β-Ge₃N₄ (space group P6₃/m, hexagonal) | PBEsol | V/N 12.4 Å^3/atom
AlInN2 (space group P-4m2) | SevenNet-l3i5 (machine-learned potential) | V/N 13.1 Å^3/atom
PtZrSn₂S₄Se₄, neutral tin-on-selenium antisite (next to 2 Sn and 1 Zr) in a sheet, 36-atom supercell, elemental reference states | PBEsol | formation energy 1.68 eV
L12 PdAu3 (space group Pm-3m) | PBEsol | density ρ 17.74 g/cm^3 | average nearest-neighbor distance 2.847 angstrom | unit-cell edge length a 4.026 angstrom | mean separation ⟨d⟩ between palladium and its 12 closest neighbors 2.847 angstrom | mean separation ⟨d⟩ between gold and its 12 closest neighbors 2.847 angstrom
NbSiC₂ (space group P6₃mc, hexagonal) | LDA | C33 410.7 GPa | C44 42.65 GPa
Ge₂Si (space group Imma, orthorhombic) | PBEsol | unit-cell edge length a 3.954 angstrom | b 3.960 angstrom | c lattice constant 16.80 angstrom
delafossite RhAgO₂ (112̄0) (space group R3̄m, rhombohedral), t_film = 4.7 Å | MACE-MPA-0 (machine-learned potential) | surface energy per unit area 1.11 J m-2
InGaN2 (space group R3m), (11-20) surface, 10.1 Å film | HSE06@PBE | conduction band minimum below the vacuum level 4.52 eV
In4Ga2P3Sb3 (space group Pmm2) | PBEsol | unit-cell edge length a 4.258 angstrom | b 4.302 angstrom | c lattice constant 18.23 angstrom
IrTe2 (space group Pa-3), (001) surface, 6.5 Å film | PBE | surface energy per unit area 0.48 J m-2
Al₂In₂PSb₃ (space group P3m1, trigonal), cadmium-for-aluminum substitution (next to 4 Sb), 25% Cd substitution | PBEsol | unit-cell edge length a 4.342 angstrom | c lattice constant 14.63 angstrom | average bond length at the dopant site (4 nearest neighbors) 2.778 angstrom | ΔV/V (per-atom volumes) 1.216 %
Zn₂MgSi₃N₆ (space group Cm, monoclinic) | PET-OMAD-S+D3(BJ) (machine-learned potential) | V/N 10.4 Å^3/atom
B2 CoGa (space group Pm-3m), (110) surface, 8.2 Å film | PET-OMat-S (machine-learned potential) | surface energy per unit area 1.34 J m-2
C16 FeZr₂ | rSCAN | density of states N(E) averaged over approximately EF ± 0.4 eV 0.977 states/eV per atom
Ta₂NbWAl₁₂ intermetallic (space group Pmmm, orthorhombic), germanium-for-aluminum substitution (site 1 of 6), 1 out of 24 | LDA (remark: doubtful: it includes the strain energy of another functional's geometry) | ΔE_sub 0.68 eV
GaAgSeTe (112̄0) (space group P3m1, trigonal), t_film = 3.8 Å | PBE+D3(BJ) (remark: doubtful: it includes the strain energy of another functional's geometry) | surface energy per unit area 0.10 J m-2